DFT results

r²SCAN+rVV10 run on ScSbSe2S (Pnma) finished: formation energy per atom = -1.15 eV atom⁻¹
r²SCAN run on NaMnO4 (Imma) finished: cell volume per atom = 14.3 A^3/atom